Computed values

We ran BEEF-vdW on rescaled rev-vdW-DF2 geometries on O out-diffusion at the Si/Ti-terminated Ti₅Si₃(0001) surface (4.2 O/nm² adlayer (2 per cell), initial state: weakest-bound atom at its most stable site up to 2.15 Å deep, final state: at its most stable surface site, others adsorbed throughout) (remark: not checked against measurements; the saddle leads to a state with another adatom moved) and found that its overall barrier (without zero-point energy) is 2.52 eV.
We ran PBEsol on HSE06 geometries on a defect pair of S incorporated on the N sublattice and Zr incorporated on the Al sublattice in wurtzite AlN (charge +1, spin 1/2, about Cs symmetry, nucleus: S with 3 Al at 2.20 Å and 1 Zr at 2.44 Å, part of the defect, 2.44 Å from the atom with the most spin) (remark: the isotropic part lacks core polarization) and found that its isotropic ³³S hyperfine coupling a is -8.22 MHz and its axial ³³S hyperfine coupling b (A∥ = a + 2b) is -0.69 MHz.
When WSe2 (space group P63/mmc) (2H polytype, in tension along [10-10], other stresses relaxed) is calculated with rev-vdW-DF2, the true tensile stress (at 15% tensile strain) is 17.6 GPa, the true tensile stress (at 17.5% tensile strain) is 19.2 GPa, the true tensile stress (at 20% tensile strain) is 20.5 GPa, the true tensile stress (at 22.5% tensile strain) is 21.6 GPa, the true tensile stress (at 25% tensile strain) is 22.4 GPa and the true tensile stress (at 27.5% tensile strain) is 22.8 GPa.
When perovskite-type BaTiO₃ in which strontium replaces 2 of the barium atoms and hafnium replaces 2 of the titanium atoms in 8 formula units (a single stress-free quasirandom cell with Cm symmetry, pseudocubic lattice constants a ≤ b ≤ c) is calculated with PBEsol on r²SCAN+rVV10 geometries (remark: this method missed its lab check), the optical permittivity along a is 5.55, the optical permittivity along b is 5.55 and the optical permittivity along c is 5.27.
We ran r²SCAN+rVV10 on a free-standing (211) film of 5 cation layers cut from antipolar orthorhombic (Pbca) HfO2 (indexed on a 10.0 × 5.2 × 5.0 Å cell, with 4 × (O replaced by 2 F) on each face per 89 Å² cell) (remark: not checked against measurements) and found that its mean bond length of O bound to 3 cations (at the surface) is 2.12 Å, its mean Bader charge of O bound to 3 cations (at the surface) is -1.29 e, its mean bond length of O bound to 4 cations (at the surface) is 2.17 Å and its mean Bader charge of O bound to 4 cations (at the surface) is -1.33 e.
When the breaking of the Zr-O bond in a cluster model of ZrO₂, Zr(OH)₃-OZr(OH)₃, on reaction with HF₂⁻ in the aqueous phase (plus 2 explicit H2O, etchant conc. 1 M, route beginning with attachment of the incoming group to the metal) is calculated with ωB97M-V/C-PCM//B3LYP-D4 (remark: this method missed its lab check; includes the metal's uptake of water; the metal may hold too few waters; forms with a further bridge, which can be much lower, were left out), the Gibbs energy of the third intermediate relative to the separated reactants (with the bond whole and a new group other than water on the metal, 25 °C) is -205.2 kJ/mol, the Gibbs energy of the fourth transition state relative to the separated reactants (Zr-O breaks, 25 °C) is -138.7 kJ/mol and the Gibbs energy of the product complex relative to the separated reactants (25 °C) is -151.2 kJ/mol.
When Pd incorporated on the Zn sublattice in wurtzite ZnO (charge 0, spin 1, about Cs symmetry, nucleus: Zn with 4 O at 1.96 to 1.98 Å, 3.16 Å from the atom with the most spin, mean of 2 alike) is calculated with DD-PBE0 on HSE06 geometries (remark: the isotropic part lacks core polarization), the isotropic ⁶⁷Zn hyperfine coupling a is -1.71 MHz and the axial ⁶⁷Zn hyperfine coupling b (A∥ = a + 2b) is -0.34 MHz.
We ran HSE06 ΔSCF on r²SCAN geometries on an O atom (neighbours Zn at 1.89 Å (which has 3 O), Zn at 1.95 Å (4 O), Zn at 1.98 Å (4 O), Zn at 2.03 Å (4 O); 3.03 Å from the defect) at an O vacancy with one H 2.6 Å away (charge +1; as H on metal; the missing O was bonded to 1 In and 3 Zn; the metals nearest to the vacant site are Zn at 2.4 Å, Zn at 2.6 Å, Zn at 2.7 Å, In at 2.9 Å and Zn at 3.1 Å) in amorphous In-Zn oxide (In:Zn = 1:5) (remark: not checked against measurements; a learned potential made the glass; includes a lasting rearrangement of the glass; without the cell's charged background, about 0.2 eV higher per unit of positive charge) and found that its core-level O 1s binding-energy shift (relative to its element's mean in the defect-free film) is 0.59 eV.